Computed values

NaFe2IO6 (R3)
functional: HISS
C13: 24.79 GPa
C33: 104.3 GPa
C44: 15.15 GPa
highest spin moment of any atom: 4.138 Bohr magnetons
ν (Hill average): 0.341
speed of sound (longitudinal, polycrystalline): 4.807 km/s

Al5N2As3 (I-4m2)
functional: DFT-PBEsol
C13: 73.20 GPa
C33: 151.3 GPa
C44: 55.54 GPa
ν (Hill average): 0.278
empirically estimated Vickers hardness: 8.411 GPa
speed of sound (longitudinal, polycrystalline): 6.861 km/s

gold gallium sulfide (AuGaS2) (R-3m)
functional: DFT-PBEsol
C13: 55.10 GPa
C33: 328.4 GPa
C44: 8.96 GPa
ν (Hill average): 0.368

V2CuGa intermetallic (P4/mmm)
functional: HISS
C13: 159.8 GPa
C33: 242.0 GPa
C44: 115.5 GPa
ν (Hill average): 0.342

MgPtPd2 intermetallic (P4/mmm)
functional: optPBE-vdW
C13: 128.3 GPa
C33: 183.6 GPa
C44: 73.08 GPa
ν (Hill average): 0.349
speed of sound (longitudinal, polycrystalline): 4.277 km/s
polycrystalline transverse sound velocity: 2.062 km/s

lithium beryllium arsenide (LiBeAs) (P6_3mc)
functional: DFT-PBEsol
C13: 25.18 GPa
C33: 147.5 GPa
C44: 64.97 GPa
ν (Hill average): 0.166
speed of sound (longitudinal, polycrystalline): 6.453 km/s
polycrystalline transverse sound velocity: 4.084 km/s

Fr2MgH4 (I4/mmm)
functional: SOGGA
C13: 6.49 GPa
C33: 31.90 GPa
C44: 9.91 GPa
ν (Hill average): 0.175
speed of sound (longitudinal, polycrystalline): 2.514 km/s
polycrystalline transverse sound velocity: 1.578 km/s

WCu2Ag intermetallic (P4/mmm)
functional: DFT-PBEsol
C13: 143.0 GPa
C33: 225.6 GPa
C44: 90.21 GPa
Drude plasma energy ħω_p averaged over directions: 6.061 eV
basal-plane Drude plasma energy ħω_p: 6.803 eV
ħω_p,c: 4.200 eV

Mg2In2S3Te2 (P-3m1)
functional: rev-vdW-DF2
C13: 13.29 GPa
C33: 50.06 GPa
C44: 12.57 GPa
ν (Hill average): 0.279

Ti2VPt intermetallic (P4/mmm)
functional: DFT-HSE06
C13: 136.7 GPa
C33: 286.0 GPa
C44: 83.56 GPa
ν (Hill average): 0.352
speed of sound (longitudinal, polycrystalline): 5.345 km/s
polycrystalline transverse sound velocity: 2.557 km/s

Zn2Y intermetallic (P6/mmm)
functional: DFT-PBEsol
C13: 51.78 GPa
C33: 89.04 GPa
C44: 44.18 GPa
Drude plasma energy ħω_p averaged over directions: 5.280 eV
basal-plane Drude plasma energy ħω_p: 4.660 eV
ħω_p,c: 6.341 eV

Rb2Na2HgAs2 (R-3m)
functional: PBEsol+SOC
C13: 10.28 GPa
C33: 39.07 GPa
C44: 1.09 GPa
ν (Hill average): 0.396
speed of sound (longitudinal, polycrystalline): 2.348 km/s
polycrystalline transverse sound velocity: 0.973 km/s

Ni2CuAl intermetallic (I4/mmm)
functional: DFT-PBEsol
C13: 170.0 GPa
C33: 221.6 GPa
C44: 136.0 GPa
ν (Hill average): 0.313
speed of sound (longitudinal, polycrystalline): 6.184 km/s
polycrystalline transverse sound velocity: 3.226 km/s

GaB2NP2 (P3m1)
functional: DFT-r2SCAN
C13: 51.92 GPa
C33: 421.3 GPa
C44: 116.2 GPa
ν (Hill average): 0.175
empirically estimated Vickers hardness: 21.25 GPa
speed of sound (longitudinal, polycrystalline): 9.530 km/s

Ba4PBiO (I4mm)
functional: HSEsol
C13: 22.74 GPa
C33: 69.03 GPa
C44: 17.13 GPa
ν (Hill average): 0.284
speed of sound (longitudinal, polycrystalline): 3.400 km/s
polycrystalline transverse sound velocity: 1.868 km/s

CdAl4As4S (R3m)
functional: DFT-PBEsol
C13: 39.77 GPa
C33: 134.3 GPa
C44: 29.39 GPa
ν (Hill average): 0.289
speed of sound (longitudinal, polycrystalline): 5.410 km/s
polycrystalline transverse sound velocity: 2.945 km/s

lithium thallium iodide (Li2TlI3) (P-4m2)
functional: DFT-PBEsol
C13: 13.63 GPa
C33: 29.43 GPa
C44: 5.35 GPa
ν (Hill average): 0.354
speed of sound (longitudinal, polycrystalline): 2.281 km/s
polycrystalline transverse sound velocity: 1.086 km/s

LiCa2NSe (P4/mmm)
functional: DFT-PBEsol
C13: 25.67 GPa
C33: 115.3 GPa
C44: 42.24 GPa
ν (Hill average): 0.191
speed of sound (longitudinal, polycrystalline): 6.274 km/s
polycrystalline transverse sound velocity: 3.877 km/s

silver aluminum tin sulfide (AgAlSnS4) (I-4)
functional: DFT (LDA)
C13: 36.09 GPa
C33: 60.67 GPa
C44: 30.32 GPa
ν (Hill average): 0.286
speed of sound (longitudinal, polycrystalline): 4.056 km/s
polycrystalline transverse sound velocity: 2.219 km/s

Y2SiS (R-3m)
functional: HSEsol
C13: 53.37 GPa
C33: 136.4 GPa
C44: 71.41 GPa
ν (Hill average): 0.248
speed of sound (longitudinal, polycrystalline): 5.678 km/s
polycrystalline transverse sound velocity: 3.287 km/s

Sr2PdCu (R3m)
functional: DFT-PBEsol
C13: 10.17 GPa
C33: 29.55 GPa
C44: 5.76 GPa
ν (Hill average): 0.317
speed of sound (longitudinal, polycrystalline): 2.960 km/s
polycrystalline transverse sound velocity: 1.533 km/s

YAlCO (P6_3mc)
functional: DFT-PBEsol
C13: 105.5 GPa
C33: 272.0 GPa
C44: 107.8 GPa
ν (Hill average): 0.237
speed of sound (longitudinal, polycrystalline): 8.134 km/s
polycrystalline transverse sound velocity: 4.776 km/s

Sr2CaO3 (P-3m1)
functional: DFT-PBEsol
C13: 59.67 GPa
C33: 183.0 GPa
C44: 68.71 GPa
ν (Hill average): 0.236
speed of sound (longitudinal, polycrystalline): 6.327 km/s
polycrystalline transverse sound velocity: 3.720 km/s

BaInPdCd intermetallic (R3m)
functional: HSEsol
C13: 23.23 GPa
C33: 50.09 GPa
C44: 17.02 GPa
ν (Hill average): 0.305
speed of sound (longitudinal, polycrystalline): 3.195 km/s
polycrystalline transverse sound velocity: 1.692 km/s